Computed values

Calculations on La₂Zn₂BN₃ (Pc, no. 7) with r2SCAN yield a ρ of 6.32 g/cm³, a signed distance to the hull of all other phases (positive above) of 62 meV per atom, a cohesive energy of 5.05 eV per atom and a D(E_F) of 0.13 per eV per atom.
Calculations on Cr₃Ru₂Al₈ (I4̄3m, no. 217) with r2SCAN yield a ρ of 5.03 g/cm³, a cohesive energy of 4.35 eV per atom and a D(E_F) of 0.366 per eV per atom.
Calculations on Sc₄Mg₃Ag₃ (P4/nmm, no. 129) with r2SCAN yield a ρ of 4.59 g/cm³, a signed distance to the hull of all other phases (positive above) of 11 meV per atom, a cohesive energy of 3.15 eV per atom and a D(E_F) of 0.66 per eV per atom.
With r2SCAN, we obtain for antiperovskite Mn₃PtN a ρ of 9.77 g/cm³, a signed distance to the hull of all other phases (positive above) of -45 meV per atom, a cohesive energy of 4.69 eV per atom and a D(E_F) of 0.35 per eV per atom.
Calculations on TaNbGe2As6 (C2/m) with r2SCAN+rVV10 yield a ρ of 7.17 g/cm³, a signed distance to the hull of all other phases (positive above) of 74 meV per atom and a D(E_F) of 0.07 per eV per atom.
Calculations on LiZn₂ScS₄ (P3̄m1, no. 164) with r2SCAN yield a ρ of 3.40 g/cm³, a signed distance to the hull of all other phases (positive above) of 51 meV per atom and a cohesive energy of 4.00 eV per atom.
Calculations on Hf₃MoN₆ (P1, no. 1) with r2SCAN yield a ρ of 9.62 g/cm³, a signed distance to the hull of all other phases (positive above) of 44 meV per atom and a cohesive energy of 6.74 eV per atom.
Calculations on Nb₆Fe₇Al₁₆ (Fm3̄m, no. 225) with r2SCAN yield a ρ of 5.49 g/cm³, a signed distance to the hull of all other phases (positive above) of 77 meV per atom, a cohesive energy of 4.75 eV per atom and a D(E_F) of 0.42 per eV per atom.